Computed values

low-density a-InGaZnO4 model with ρ = 5.24 g·cm⁻³, O atom (neighbours Ga at 1.83 Å (which has 4 O), In at 2.08 Å (5 O), Zn at 2.18 Å (4 O), In at 2.36 Å (6 O)), pristine, quenched model 3, 1 eV broadening, energies calibrated against the measured ZnO peak; LAK with a full core hole on r2SCAN geometries (remark: such values missed their lab check; a learned potential made the glass); O K-edge absorption onset at a cross section of 0.25 Mb 531.78 eV; O K-edge absorption centroid position in the 528–548 eV window 538.54 eV; location of the 1st of 3 maxima in the O K-edge absorption cross-section 533.9 eV; hν at the 2nd of 3 O K-edge absorption maxima 536.2 eV; hν at O K-edge XAS peak 3 of 3 538.5 eV
an In vacancy with added H near the interface of amorphous HfO2 on amorphous In2O3, 3.0 Å into the amorphous In2O3 from interface 1; HISS (remark: one site in one model; includes a wider rearrangement of the stack; not checked against measurements); detachment energy of hydrogen as a free atom when the Fermi level lies at the conduction band edge of amorphous In2O3 6.15 eV
ZrO2:Dy (18.8 cat%) in the monoclinic P21/c phase with compensating V_O on 4.69% of sites, zero pressure, one Zr26Dy6O61 SQS; r2SCAN+rVV10 (remark: not checked against measurements); average ion-clamped dielectric constant ε∞ 4.65
CH2-bridged OSG (SiCOH) with CH2 at 25% of the bridging sites (modeled as Si32C16O48H32), reaction Si-O + H2 → Si-H + H-O of one molecule with one Si-O bond, a single 1.62 Å bond, picked for its low product energy, between the attacked Si (bound to 4 O) and the leaving O (bound to 2 Si, bond angle 162°); r2SCAN+rVV10 (remark: barely checked against measurements; the glass is a bond-switching model; probably about 0.2 eV too low, to judge by coupled cluster on molecules); reaction barrier measured from the free molecule and the empty glass 2.36 eV; barrier height from the molecule's lowest-energy configuration adjacent to the bond 2.45 eV
Al(N(CH3)2)2Cl* → Al(N(CH3)2)2* + Cl* on the Al-terminated Al3Ta(110) surface; harmonic transition-state theory on RPBE//rev-vdW-DF2; log10 k_fwd (s⁻¹) at 200 °C 8.0; log10 k_fwd (s⁻¹) at 300 °C 8.9; log10 k_fwd (s⁻¹) at 400 °C 9.6; log₁₀(k_−1/s⁻¹), reverse step, per site with θ = 1 for each reacting adsorbate, T = 300 °C 11.4; log10 γ at 300 °C, γ = reaction probability per gas-surface collision 0.0
first transition state in the aqueous cleavage of the Si-Si bond of SiHF2-SiH3 (a cluster model of silicon) by HF2⁻, 3 further explicit waters, etchant at 1 mol/L, associative path; at this point: Si-F forms; ωB97M-V/SMD//B3LYP-D4; Wiberg bond index (WBI) for the Si-Si bond to the departing group 0.95; central Si atomic charge (IAO) 1.32 e; charge of the departing Si atom in the intrinsic atomic orbital basis 0.35 e; Wiberg bond order of the Si–F bond being formed 0.17
N at the Cu(111)/N-terminated TiN(111) coincidence interface, one solute atom per 0.66 nm², with TiN strained -2.4% and -2.4% to fit a 4:3 surface-cell match at 30° rotation; DFT (r2SCAN) (remark: not checked against measurements; an idealized interface, with no sites tried inside the TiN); bulk-to-free-surface segregation energy of an interstitial solute in copper, onto the Cu fracture surface (negative ⇒ segregation favoured) -0.67 eV
pair of neutral Zr and Cs atoms in vacuum, most stable electronic state found, E = 0 for the dissociated atoms; scalar-relativistic Hartree-Fock (remark: not checked against measurements); interatomic potential at 1.4 Å 68.77 eV; interatomic potential at 1.5 Å 48.82 eV; interatomic potential at 1.6 Å 34.90 eV; interatomic potential at 1.8 Å 18.00 eV; interatomic potential at 2 Å 9.361 eV; interatomic potential at 2.2 Å 4.942 eV
Y5Pt3 (P6_3/mcm, hexagonal), relaxed using the r2SCAN functional; r2SCAN + SOC; average carrier speed at the Fermi level 2.05 ×10⁵ m/s
reaction Ru(tmm)* → Ru* + tmm* on Ru(10-15), tmm: trimethylenemethane; harmonic transition-state theory on r2SCAN+rVV10//rev-vdW-DF2 (remark: the same calculation in rev-vdW-DF2 missed its lab check on barriers; the saddle is mainly another motion than the bond's breaking); log10 k_fwd (s⁻¹) at 200 °C 8.2; log10 k_fwd (s⁻¹) at 300 °C 9.0; log10 k_fwd (s⁻¹) at 400 °C 9.5; log₁₀(k_−1/s⁻¹), reverse step, per site with θ = 1 for each reacting adsorbate, T = 300 °C 9.3
HfNi4As2 (P42/mnm), r2SCAN structure; DFT (PBEsol); average carrier speed at the Fermi level 2.71 ×10⁵ m/s
gas-phase dissociative ionization e⁻ + PMe3 → PMe2⁺ + CH3 + 2 e⁻; CCSD(T)//ωB97X-D3(BJ) (remark: not checked against measurements); thermochemical onset at 0 K 11.05 eV